[BLYP] CSiO4 (P-3m1) (remark: doubtful: it includes the strain energy of another functional's geometry): formation energy from the elements = -1.2 eV/atom